Computed values

According to r2SCAN-D4//ωB97X-D3(BJ), the gas-phase dissociative ionization e⁻ + TiH(vinyl)3 → TiH(vinyl)2⁺ + C2H3 + 2 e⁻ (remark: not checked against measurements) has a thermochemical threshold at 0 K of 9.47 eV.
At the B2GP-PLYP-D3(BJ)//ωB97X-D3(BJ) level, the gas-phase dissociative ionization e⁻ + Fe(C6H6)(C4H6) → Fe(C6H6)⁺ + 1,3-C4H6 + 2 e⁻ (ligand: butadiene) (remark: not checked against measurements; a structure keeps a stray imaginary mode) shows a thermochemical threshold at 0 K of 9.18 eV.
According to PBE0-D3(BJ)//ωB97X-D3(BJ), the gas-phase ion-pair formation e⁻ + As(SMe)3 → As(SMe)2⁺ + SMe⁻ + e⁻ (remark: not checked against measurements) has a thermochemical threshold at 0 K of 7.54 eV.
According to CCSD(T)//ωB97X-D3(BJ), electron-impact dissociative attachment of WF4(NH2) gas forming WF3(NH2) and F⁻ (remark: not checked against measurements) has a thermochemical threshold at 0 K of 1.84 eV.
At the PBE0-D3(BJ)//ωB97X-D3(BJ) level, the gas-phase dissociative electron attachment e⁻ + Ti(OtBu)4 → Ti(OtBu)3 + OtBu⁻ (remark: not checked against measurements) shows a thermochemical threshold at 0 K of 2.41 eV.
At the B2GP-PLYP-D3(BJ)//ωB97X-D3(BJ) level, the gas-phase dissociative ionization e⁻ + La(OH)(OEt)2 → La(OH)(OEt) + OEt⁺ (rearranged) + 2 e⁻ (remark: not checked against measurements) shows a thermochemical threshold at 0 K of 10.90 eV.
According to CCSD(T)//ωB97X-D3(BJ), the gas-phase ion-pair formation e⁻ + PCl2(NHtBu) → PCl2⁻ + NHtBu⁺ (rearranged) + e⁻ (remark: not checked against measurements) has a thermochemical threshold at 0 K of 6.74 eV.
According to r2SCAN-D4//ωB97X-D3(BJ), the gas-phase dissociative ionization e⁻ + CrO2(OH)(OiPr) → CrO(OH)(OiPr) + O⁺ + 2 e⁻ (remark: not checked against measurements; the double hybrid and the other functionals disagree) has a thermochemical threshold at 0 K of 18.93 eV.